Calculated properties

hybrid DFT (HSE06) predicts that the carbon-phosphorus pair (C(N)–P(Si)) in beta-Si3N4 [P63/m, No. 176] (charge -1, spin 1/2, on the N site with 3 Si at a mean 1.74 Å, about Cs symmetry, nucleus: N with 2 Si at 1.68 to 1.71 Å and 1 P at 1.82 Å, 1.82 Å from the atom with the most spin, mean of 2 alike) (remark: this charge is never the stable one) has an isotropic hyperfine parameter A_iso of ¹⁴N of 97.7 MHz, an axial part b of the ¹⁴N hyperfine interaction (A∥ = a_iso + 2b) of 5.95 MHz, a ¹⁴N NQCC of -2.49 MHz, a quadrupolar asymmetry parameter η_Q of 0.51, a local spin population from Voronoi analysis of 0.159 electrons and a site-projected net spin of s character (PAW sphere) of 0.031 electrons.
r²SCAN on HSE06 geometries predicts that an arsenic substitutional on nitrogen (As(N)) in w-AlN (charge +3, spin 1/2, about C1 symmetry, nucleus: N with 4 Al at 1.83 to 1.92 Å, 3.19 Å from the atom with the most spin, mean of 2 alike) (remark: in a test radical the isotropic part was over 25% off the all-electron value) has an isotropic hyperfine parameter A_iso of ¹⁴N of 11.1 MHz and an axial part b of the ¹⁴N hyperfine interaction (A∥ = a_iso + 2b) of 4.47 MHz.
r²SCAN on HSE06 geometries predicts that a germanium substitutional on nitrogen (Ge(N)) in α-GaN (charge +2, spin 3/2, about C3v symmetry, nucleus: N with 4 Ga at 1.90 to 1.97 Å, 3.25 Å from the atom with the most spin, mean of 6 alike) (remark: in a test radical the isotropic part was over 25% off the all-electron value) has an isotropic hyperfine parameter A_iso of ¹⁴N of 4.12 MHz and an axial part b of the ¹⁴N hyperfine interaction (A∥ = a_iso + 2b) of 1.61 MHz.
hybrid DFT (HSE06) predicts that a vacancy on the nitrogen sublattice (V(N)) in sinoite (Si2N2O) (charge +2, spin 1/2, about C1 symmetry, nucleus: N with 3 Si at 1.69 to 1.74 Å, 1.69 Å from the atom with the most spin) (remark: this charge is never the stable one) has an isotropic hyperfine parameter A_iso of ¹⁴N of 12.6 MHz, an axial part b of the ¹⁴N hyperfine interaction (A∥ = a_iso + 2b) of 2.98 MHz, a ¹⁴N NQCC of -2.22 MHz, a quadrupolar asymmetry parameter η_Q of 0.26, a local spin population from Voronoi analysis of 0.054 electrons and a site-projected net spin of s character (PAW sphere) of 0.005 electrons.